PET-MAD-S 1.6 (machine-learned potential) gives PtPd3Te4Se4 [#8] (remark: doubtful: it includes the strain energy of another functional's geometry) an energy of mixing from PtPd3Te8 and PtPd3Se8 in the C2/m structure of -3.589 meV/atom.